DFT results

We ran rev-vdW-DF2 on a bilayer of GaSe-type GaInTe2 (Te-Ga-In-Te from the bottom) in AbbA AbbA stacking (sites lettered from the bottom, anions in capitals) (remark: not checked against measurements) and found that its ΔV (top vacuum − bottom vacuum) is -131.1 mV.

We ran HSE06-D3(BJ) on r2SCAN+rVV10 geometries on an antiparallel bilayer of MgCl2 in AbC AcB stacking (sites lettered from the bottom, anions in capitals) (remark: not checked against measurements) and found that its ΔV (top vacuum − bottom vacuum) is -9.5 mV.

When a parallel-aligned van der Waals bilayer of WSi2N4 with an AbBcBbA bottom layer and a BcCaCcB top layer (ε_biaxial = +2%, registry given bottom first, anions in caps) is calculated with HSE06-D3(BJ) on r2SCAN+rVV10 geometries (remark: not checked against measurements), the ΔV (top vacuum − bottom vacuum) is 160.0 mV.

We ran HSE06-D3(BJ) on r2SCAN+rVV10 geometries on an antiparallel bilayer of Sb2Te3 in AbCaB CbAcB stacking (sites lettered from the bottom, anions in capitals) (remark: not checked against measurements) and found that its ΔV (top vacuum − bottom vacuum) is 43.3 mV.